First-principles data

Sc2In3Ga3 (Pmmm) by DFT-r2SCAN -> mean Bader charge (Sc) 1.40 e, mean Bader charge (In) -0.36 e, mean Bader charge (Ga) -0.58 e
sigma-phase V2Co by DFT-r2SCAN -> mean Bader charge (V) 0.58 e, mean Bader charge (Co) -1.17 e
strontium tin oxide (SrSn2O3) (Pcca, orthorhombic) by r2SCAN+rVV10 -> mean Bader charge (Sr) 1.61 e, mean Bader charge (Sn) 1.27 e, mean Bader charge (O) -1.39 e
intermetallic ZrPd9Al2 (P4/mmm, tetragonal) by DFT-r2SCAN -> mean Bader charge (Zr) 1.82 e, mean Bader charge (Pd) -0.57 e, mean Bader charge (Al) 1.67 e
Ca2BiO4 (Fd-3m) by DFT-r2SCAN -> mean Bader charge (Ca) 1.57 e, mean Bader charge (Bi) 2.04 e, mean Bader charge (O) -1.29 e
AgSc(CO3)2 (C2/c, monoclinic) by DFT-r2SCAN -> mean Bader charge (Ag) 0.73 e, mean Bader charge (Sc) 2.21 e, mean Bader charge (C) 2.38 e, mean Bader charge (O) -1.28 e
intermetallic MoRu7 (P-6m2, hexagonal) by DFT-r2SCAN -> mean Bader charge (Mo) 0.84 e, mean Bader charge (Ru) -0.12 e
intermetallic Ca5Cu2In (I4/mcm, tetragonal) by DFT-r2SCAN -> mean Bader charge (Ca) 1.26 e, mean Bader charge (Cu) -1.71 e, mean Bader charge (In) -2.89 e
Co2Ta9Se6 (P-62m) by DFT-r2SCAN -> mean Bader charge (Co) -1.46 e, mean Bader charge (Ta) 1.00 e, mean Bader charge (Se) -1.01 e
ScAlCl6 (C2) by r2SCAN+rVV10 -> mean Bader charge (Sc) 2.01 e, mean Bader charge (Al) 2.47 e, mean Bader charge (Cl) -0.75 e
C32H16GeI2N8 (P-1, triclinic) by r2SCAN+rVV10 -> mean Bader charge (Ge) 2.00 e, mean Bader charge (C) 0.27 e, mean Bader charge (N) -1.35 e, mean Bader charge (H) 0.07 e, mean Bader charge (I) -0.46 e
Mn3OF5 (P1) by r2SCAN+U -> mean Bader charge (Mn) 1.75 e, mean Bader charge (O) -1.19 e, mean Bader charge (F) -0.81 e
intermetallic Sr3In3Ga8 (Immm, orthorhombic) by DFT-r2SCAN -> mean Bader charge (Sr) 1.34 e, mean Bader charge (In) -0.21 e, mean Bader charge (Ga) -0.43 e
LiTcO4·3H2O (P63mc) by r2SCAN+rVV10 -> mean Bader charge (Li) 0.91 e, mean Bader charge (Tc) 2.59 e, mean Bader charge (O) -1.03 e, mean Bader charge (H) 0.62 e
rubidium potassium titanium bromide (Rb2KTiBr6) (Pmmn, orthorhombic) by r2SCAN+U+rVV10 -> mean Bader charge (Rb) 0.88 e, mean Bader charge (K) 0.83 e, mean Bader charge (Ti) 1.82 e, mean Bader charge (Br) -0.74 e
intermetallic W4Cr3 (P6/mmm, hexagonal) by DFT-r2SCAN -> mean Bader charge (W) -0.08 e, mean Bader charge (Cr) 0.11 e
Ni2Bi3 (R-3c) by DFT-r2SCAN -> mean Bader charge (Ni) -0.22 e, mean Bader charge (Bi) 0.15 e
silver bismuth fluoride (AgBi4F13) (I-4, tetragonal) by DFT-r2SCAN -> mean Bader charge (Ag) 0.83 e, mean Bader charge (Bi) 2.29 e, mean Bader charge (F) -0.77 e
Ca(SH)I (P6_3mc, hexagonal) by r2SCAN+rVV10 -> mean Bader charge (Ca) 1.55 e, mean Bader charge (H) 0.02 e, mean Bader charge (S) -0.81 e, mean Bader charge (I) -0.76 e
La2Pd4Pt2Ge (I4/mmm) by DFT-r2SCAN -> mean Bader charge (La) 1.67 e, mean Bader charge (Pd) -0.48 e, mean Bader charge (Pt) -0.89 e, mean Bader charge (Ge) 0.35 e
intermetallic Sr2Pt3Cu (R-3m, rhombohedral) by DFT-r2SCAN -> mean Bader charge (Sr) 1.34 e, mean Bader charge (Pt) -0.90 e, mean Bader charge (Cu) 0.02 e
La2SiP (Cmcm) by r2SCAN+rVV10 -> mean Bader charge (La) 1.49 e, mean Bader charge (Si) -1.17 e, mean Bader charge (P) -1.81 e
Tb4MgIr (F-43m) by DFT-r2SCAN -> mean Bader charge (Tb) 0.82 e, mean Bader charge (Ir) -2.58 e
C10H12S3 (C2/m, monoclinic) by r2SCAN+rVV10 -> mean Bader charge (C) -0.05 e, mean Bader charge (H) 0.03 e, mean Bader charge (S) 0.06 e
Bi2SbS4I (C2/m, monoclinic) by r2SCAN+rVV10 -> mean Bader charge (Bi) 1.32 e, mean Bader charge (Sb) 1.30 e, mean Bader charge (S) -0.86 e, mean Bader charge (I) -0.50 e
ordered RhIn0.25Ga0.75 (I4/mmm, tetragonal) by DFT-r2SCAN -> mean Bader charge (Rh) -0.67 e, mean Bader charge (In) 0.76 e, mean Bader charge (Ga) 0.63 e
CaFeSi2O6 (C2/c, monoclinic) by r2SCAN+U -> mean Bader charge (Ca) 1.64 e, mean Bader charge (Fe) 1.52 e, mean Bader charge (Si) 3.32 e, mean Bader charge (O) -1.63 e
intermetallic Co2Ni (I4_1/amd, tetragonal) by DFT-r2SCAN -> mean Bader charge (Co) 0.09 e, mean Bader charge (Ni) -0.19 e
C30H22Fe2N4O4 (P-1) by r2SCAN+rVV10 -> mean Bader charge (N) -1.55 e, mean Bader charge (H) 0.09 e, mean Bader charge (Fe) 0.82 e, mean Bader charge (C) 0.25 e, mean Bader charge (O) -1.22 e
Ca3Ge2Si2 (Immm, orthorhombic) by DFT-r2SCAN -> mean Bader charge (Ca) 1.34 e, mean Bader charge (Ge) -1.27 e, mean Bader charge (Si) -0.74 e
intermetallic La8Au2Zn (C2/m, monoclinic) by DFT-r2SCAN -> mean Bader charge (La) 0.74 e, mean Bader charge (Au) -2.11 e, mean Bader charge (Zn) -1.66 e
intermetallic CaAg2Ga2 (I4/mmm, tetragonal) by DFT-r2SCAN -> mean Bader charge (Ca) 1.44 e, mean Bader charge (Ag) -0.52 e, mean Bader charge (Ga) -0.20 e